Cs2Rb2Cl3Br (P4mm), +0.8% biaxial strain parallel to (100); PBE+D4; strain energy E_s: 0.434 meV atom⁻¹; mean in-plane stress σ_∥ (positive = tensile): 0.235 GPa
CoRu (P63/mmc); r²SCAN; electronic density of states near the Fermi level (within about 0.2 eV): 1.168 states/eV per atom; DOS spin polarization near E_F: 6.74 %; maximum site-projected spin moment: 1.815 μ_B
Al6P5As (P3m1); PBEsol; formation energy per atom: -0.55 eV atom⁻¹
SnSiO4 (Cmmm); PET-MAD-S 1.6 (machine-learned potential); bulk modulus K: 253 GPa
Hf2CoCuSn2 (P3m1); PET-OMat-S (machine-learned potential); formation energy per atom: -0.36 eV atom⁻¹
In3AlN4 (Pc); MACE-MPA-0 (machine-learned potential); mean atomic volume: 14.5 Å^3/atom
Cd5Hg3Te8 (Cm); PET-OMAD-S (machine-learned potential); formation energy per atom: -0.29 eV atom⁻¹
MoSeTe (Pm); rev-vdW-DF2; unit-cell parameter a: 5.910 Å; b: 3.417 Å; unit cell dimension c: 13.67 Å; D_calc: 7.279 g/cc; ⟨d_NN⟩: 2.605 Å; interaxial angle β in the conventional cell: 90.00 degrees
HfZr3Se8 (Pmmm); PBE; formation energy per atom: -1.01 eV atom⁻¹
InGa4AlN6 (Cm), +2% biaxial strain parallel to (010); PBEsol; d_max from Ga to its first coordination shell: 2.034 Å; out-of-plane strain normal to (010): -1.207 %
SiO2 (Imma), +0.8% biaxial strain parallel to (100); PBE; d_max from O to its first coordination shell: 1.630 Å
Cd2As3I (C2/c); PBE+D3(BJ); hole effective mass (harmonic mean over directions): 0.521 mₑ